Ni at the Σ5 (310)[001] symmetric tilt grain boundary in bcc Mo, most stable site, one solute atom per 0.78 nm² / DFT-r2SCAN / nearest Mo neighbor distance of the Ni solute 2.51 Å / net Bader charge of the Ni solute -0.58 e / Ni solute Voronoi volume 15.5 Å³
amorphous In-Ga-Zn oxide (In:Ga:Zn = 2:1:2), Zn atom (bonded to 4 O at 1.97 to 2.00 Å), defect-free, quenched sample 1 / DFT-r2SCAN (remark: such values missed their lab check; a learned potential made the glass) / ⁶⁷Zn NQCC (C_Q) 16.1 MHz / quadrupole asymmetry parameter η 0.64
Σ = 13 (431)[-111] symmetrical tilt boundary in CsCl-type RhAl / DFT-PBEsol (remark: not checked against measurements) / separation work 3.07 J/m²
the reaction cyclo[C(CF3)CHC(CF3)OSiO]* → SiOC(CF3)(CHC(CF3)(O))* on Rh(111) / rev-vdW-DF2 / d_TS(O-Si), breaking bond 2.33 Å / magnitude of the TS imaginary frequency with the slab atoms held fixed 75 cm^-1 / Bader charge on the adsorbate in the transition state (net) 0.03 e / change in forward activation energy on including zero-point energy -0.04 eV
F-substituted m-HfO₂(-111), initially bare, with 3.1 O per nm² removed and 2 F added for each, reaction O(surface) + 2 HF(g) → 2 F(surface) + H2O(g), lateral cell area of 1.31 nm² / r2SCAN+rVV10 (remark: not checked against measurements) / average reaction energy from zero to this coverage -2.39 eV / mean energy of reaction for raising the coverage from 1.5 per nm² to this value -2.16 eV
bond scission of adsorbed CH₃CHNCH₃ that gives CH₃CNCH₃* and H* on ruthenium (10-11) / r2SCAN+rVV10//rev-vdW-DF2 (remark: not checked against measurements) / reaction energy E_rxn, non-interacting separate adsorbates -0.65 eV
β-Si₃N₄(0001) substrate with reactive-site densities of 6.0 NH₂/nm² and 6.0 NH/nm², reaction N-H* + Hf(NEtMe)4 → N-Hf(NEtMe)3* + HNEtMe (first ligand exchange), 1.50 nm² slab cell / ωB97M-V//r2SCAN+rVV10 (remark: not checked against measurements; includes a rearrangement after desorption) / desorption energy of the gaseous product -0.01 eV
InGaZnO₄ (indium gallium zinc oxide) (space group P2/m), nitrogen interstitial defect, cation-ordered structure, total magnetic moment 0 μB for q = +5 and 1 μB for q = +4 / DD-r2SCAN (remark: one charge is never the lowest (negative U); an unsure charge correction) / (5+/4+) thermodynamic transition level above the valence band edge 0.70 eV / (5+/4+) thermodynamic transition level below the conduction band edge 3.38 eV
TiO₂ in the rutile structure with Al on 2 of the Ti sites and 1 O site left vacant in 24 formula units, lowest arrangement found, stress-free, space group Amm2 / r2SCAN+rVV10 (remark: not checked against measurements) / effective coordination number (ECN) of titanium 5.7 / maximum Ti displacement from the ideal position 0.35 Å / maximum O displacement from the ideal position 0.13 Å
amorphous InGaZnO_x (In/Ga/Zn molar ratio 10/1/1), O atom (bonded to 1 In, 1 Ga and 1 Zn; 3.47 Å from the defect) at an O vacancy holding two H (charge +2; as one H on metal and a hydroxyl; the missing O was bonded to 3 In; nearest metals In at 1.8 Å, In at 2.3 Å, In at 2.3 Å, In at 3.2 Å and In at 3.6 Å) / HSE06 on r2SCAN geometries (remark: such values missed their lab check; a learned potential made the glass) / C_Q (e²qQ/h) of ¹⁷O 5.31 MHz
polar o-HfO₂ co-doped on the cation sublattice with Lu (6.25%) and Nb (6.25%), unstressed, one Hf₂₈Lu₂Nb₂O₆₄ SQS, uniform polarization inversion, polar → tetragonal → reversed polar / HSE06 on r2SCAN+rVV10 geometries (remark: not checked against measurements) / switching barrier E_b 63.3 meV per formula unit
HfZrO4 (space group Pc), Si on Hf's site, polar orthorhombic phase, Hf and Zr in alternate (001) planes, charge +1, spin 1/2, about C1 symmetry, nucleus: Si with 4 O at 1.62 to 1.70 Å and 1 Zr at 2.94 Å, part of the defect, 3.3 Å from the atom with the most spin / DD-PBE0 on HSE06 geometries / spin density integrated over the atom's Voronoi cell -0.001 electrons
bare RuAl(110), Cl atom (bonded to Al, and to Ru of the surface; one of 2 alike) of intact adsorbed AlMeCl2, coverage 1.00 per nm² / PBEsol ΔSCF on r2SCAN+rVV10 geometries (remark: not checked against measurements; at best metastable, as a reacted form is lower) / core-level Cl 2p3/2 binding-energy shift (relative to Cl bonded to Al in gaseous AlMeCl2, after adding the adsorbate-free surface's work function) -2.29 eV
aqueous equilibrium [VO(OH)3] + H3PO4 + H2O ⇌ [VO2(H2PO4)(H2O)3], ligand, in any protonation state: phosphate / ωB97M-V/C-PCM//B3LYP-D4 with no outer waters (remark: not checked against measurements, and ωB97M-V/SMD's mean absolute error on binding constants is 8.1 log units) / log K at 25 °C -4.3
amorphous InGaZnO_x (In/Ga/Zn molar ratio 1/4/1), O atom (bonded to 2 Ga and 1 Zn; 3.78 Å from the defect) at an O vacancy (charge +2; the missing O was bonded to 1 In and 2 Ga; nearest metals Ga at 2.1 Å, Ga at 2.3 Å, Ga at 2.5 Å, In at 2.9 Å and Ga at 2.9 Å) / DFT-r2SCAN (remark: such values missed their lab check; a learned potential made the glass) / C_Q (e²qQ/h) of ¹⁷O -5.63 MHz / quadrupole asymmetry parameter η 0.83
phosphorus adatom on the (0001) surface of cobalt / rev-vdW-DF2 / closest P(ads)–Co(surf) contact 2.17 Å